Calculated properties

With DFT (r2SCAN), we obtain for the neutral nickel vacancy (V$_{\mathrm{Ni}}$) in rhombohedral Co$_{3}$NiSi$_{4}$ (R3) (supercell size: 32 atoms, reference: pure elements) (remark: doubtful: it includes the strain energy of another functional's geometry) a formation enthalpy of 1.31 eV.